Formula  System  Method  Remark  Ga 1s XPS binding energy shift (initial-state approximation) referenced to the mean of all Ga sites in the defect-free film [eV]  Defect-induced initial-state shift in the Ga 1s binding energy of the same atom [eV]
amorphous In-Ga oxide (In:Ga = 1:2)  Ga atom (bonded to 5 O; 2.66 Å from the defect) at interstitial H (charge +1; as a hydroxyl; nearest metals Ga at 2.3 Å, Ga at 2.7 Å, In at 2.7 Å, Ga at 2.8 Å and Ga at 2.9 Å)  r2SCAN  not checked against measurements; a learned potential made the glass; includes a lasting rearrangement of the glass; without the cell's charged background, about 0.2 eV higher per unit of positive charge; with the core hole its sign may differ  0.31  -0.05
amorphous InGaZnO_x (In/Ga/Zn molar ratio 1/3/6)  Ga atom (bonded to 4 O; 3.38 Å from the defect) at an O vacancy holding two H (charge 0; as two H on metals; the missing O was bonded to 1 Ga and 3 Zn; nearest metals Ga at 1.6 Å, Zn at 2.1 Å, Zn at 2.2 Å, Zn at 2.7 Å and Zn at 3.4 Å)  r2SCAN  not checked against measurements; a learned potential made the glass; with the core hole its sign may differ  -0.16  -0.19
amorphous InGaZnO_x (In/Ga/Zn molar ratio 1/2/1)  Ga atom (bonded to 4 O; 2.47 Å from the defect) at an O vacancy holding two H (charge +2; as one H on metal and a hydroxyl; the missing O was bonded to 1 In, 1 Ga and 1 Zn; nearest metals Zn at 1.9 Å, Ga at 2.1 Å, In at 2.9 Å, Ga at 3.3 Å and Ga at 3.3 Å)  r2SCAN  not checked against measurements; a learned potential made the glass; without the cell's charged background, about 0.2 eV higher per unit of positive charge; with the core hole its sign may differ  0.17  0.41
non-crystalline Ga-Zn oxide of metal composition Ga:Zn = 5:1  Ga atom (bonded to 4 O; 3.07 Å from the defect) at interstitial H (charge +1; as a hydroxyl; nearest metals Ga at 2.3 Å, Ga at 2.5 Å, Zn at 2.6 Å, Ga at 2.6 Å and Zn at 3.1 Å)  r2SCAN  not checked against measurements; a learned potential made the glass; without the cell's charged background, about 0.2 eV higher per unit of positive charge; with the core hole its sign may differ  0.26  0.10